Simulation summary

According to r2SCAN+SOC, Si substituting for C in Nb₈CN₄ (space group P4/mmm) (1 of 4 replaced) has a density of states within about 0.4 eV of the Fermi level of 0.612 states/eV per atom.
At the GGA-PBEsol level, a neutral Ga vacancy defect in Sr₅Ga₂Sn (space group Fmmm) (32-atom supercell, elemental reference states) shows a formation energy of 1.23 eV.
At the HSE level, a neutral Nb-on-Sb antisite in Nb₅Ga₂Sb (space group I4/mcm) (32-atom supercell, elemental reference states) (remark: doubtful: it includes the strain energy of another functional's geometry) shows a formation energy of 2.99 eV.
At the r²SCAN level, the (100) facet of Fr₂VOF₅ (space group I4mm) (9.5 Å thin film) shows an electron affinity of 4.80 eV.
At the HSE level, a (010)-cut slab of ytterbium fluoride (YbF₃) (~10 Å thick, outermost F replaced by Br) (remark: doubtful: the result may owe much to the strain of another method's geometry; 4f levels left out) shows a theoretical band gap of 0.50 eV.
According to MACE-MPA-0 (machine-learned potential), CaIr₂O₆ (space group P3̄1m) has a volume of 13.6 Å³/atom.
According to HSE, S substituting for O (site 3 of 4) in lithium yttrium tungstate (LiYW₂O₈) (space group P2/c) (S doping level: 6.25%) has a lattice constant a of 5.013 Å, a lattice constant b of 6.074 Å, a lattice constant c of 11.36 Å, a mean distance from the doped site to its nearest neighbour of 2.259 Å and a change in volume per atom of 4.799 %.
According to HSE12s, the (100) surface of LaPdGe2Si (space group I4mm) (8.9 Å film) has a density of states within about 0.2 eV of the Fermi level of 0.261 states/eV per atom.
At the HSE level, CoNi₂Zn (space group R3̄m) shows a magnetic moment of 0.84 μB/atom.
According to HSE, the (110) facet of PdSeI₂ (space group P1̄) (10.7 Å thin film) has a theoretical smallest direct gap of 1.519 eV.
At the GGA-PBEsol level, Ge substituting for P in Zn₂SnSiP₄ (space group I4̄) (1 of 16 replaced) shows a substitution energy of 1.33 eV.
According to r²SCAN, Al substituting for In in TiAuIn₂ (space group P4/mmm) (1 of 16 replaced) has a substitution energy of -0.30 eV.
According to optB88-vdW, K₇NaO₄ (space group Imm2) has an energy of mixing from K2O and Na2O in the P42/mnm structure of 9.077 meV/atom.
According to HLE17, a neutral Hf vacancy in a sheet of HfTi2Te6 (36-atom cell) has a work function of 6.31 eV.
At the HSE level, gallium(I) tetrachloroaluminate (GaAlCl₄) (space group P2₁/c) shows a theoretical band gap of 5.21 eV.
At the HSE level, Mo substituting for V in rutile VO2 (space group P42/mnm) (1 in 8) shows a net spin moment of the cell of 9 μB and a largest spin moment on one atom of 1.478 μB.